First-principles data

Calculations on MoO3 in C2/m, no. 12 (gap: G0W0) with derived from HSE06, and from the Bethe-Salpeter equation (on r2SCAN's bands, from G0W0's gap), with any spin-orbit correction yield an optical gap (first bright exciton, SOC-corrected) of 4.35 eV.